DFT results

PET-OMAD-S (machine-learned potential) gives SnSi (space group I-4m2, No. 119) a ΔE_mix vs. I41/amd Sn and I41/amd Si of 193.1 meV/atom.